ZrHfO4 (Pc, monoclinic) by an optimally tuned hybrid (PBE-based) => tuned share of exact exchange at short range 24.9 %, spread of the Wannier function that it's tuned on 1.09 Å²
RuScSb (F-43m, cubic) by DFT (PBEsol) => logarithmic mean energy of the phonons that couple 13.1 meV, London penetration depth without defects 61 nm, coherence length without defects 21 nm, spread of the superconducting gap over the Fermi surface 17 %, product of λ and the phonons' mean square energy 253 meV²
BeNaSi2P (P3m1, trigonal) by r2SCAN meta-GGA => net moment 0.00 μB per atom
Cu2MgCa2 (Immm, orthorhombic) by BEEF-vdW => net moment 0.00 μB per atom
Ag3O (P6_322, hexagonal) by r2SCAN meta-GGA => spin polarisation of the current, negative for the minority spin 0.0 %
ZrSCl (Cmcm, orthorhombic) by r2SCAN+rVV10 => density 3.77 g/cm³, energy above competing phases 22 meV/atom, cohesive energy 5.44 eV/atom, states at Fermi level 0.36 per eV per atom
BiCsSb (C2/m, monoclinic) by r2SCAN+rVV10 => density 6.20 g/cm³, energy above competing phases 37 meV/atom, cohesive energy 2.42 eV/atom
Ba2NH (R-3m, rhombohedral) by HSE06 hybrid DFT => energy of formation -0.52 eV per atom